DFT results

compound & symmetry & system & theory & remark & computed E_gap [eV] & experiment \\
\hline
LaLuCo2Si2 & Imma & -2.4% uniaxial strain along [100] & HSE & doubtful & 0.20 & - \\
Lu3C2 & P-3m1 & - & GGA-PBEsol & - & 0.00 & - \\
Cs2AgAs & Cmcm & +4.5% isotropic strain within the (001) plane & HSE & - & 1.61 & - \\
CsLiTeBr4Cl2 & C2 & - & GW (G₀W₀@HSE06) & - & 4.67 & - \\
SrPbSO6 & P312 & - & HSE & - & 3.22 & - \\
RuSbTe & P21/c & constrained to the RuAsTe lattice & DD-RSH-CAM+SOC & - & 1.42 & unstrained RuSbTe (P21/c): band gap 0.5 eV (thermal gap, from data above 500 K, resistivity vs temperature) \\
CdZn5Te6 & P3m1 & - & r²SCAN & - & 1.46 & - \\
NbRuRhAl & P4mm & - & HSE & - & 0.00 & - \\